Crystal  Symmetry  System  Functional  Remark  Ionization potential [eV]
half-Heusler TiPtGe (110)  F-43m, #216  4.2 Å film  DFT (PBE)  -  4.3
trigonal CaZn2Sb2 (10-11)  P-3m1, #164  10.4 Å film  DFT (PBE)  -  4.0
trigonal ZrSn3Se8  P-3m1, #164  free-standing 2D crystal, 1 layer  r²SCAN+D3(BJ)  -  6.4
monoclinic In3GaTe2Se2  Cm, #8  free-standing 2D crystal, 2 layers  PBE+D3  doubtful  5.3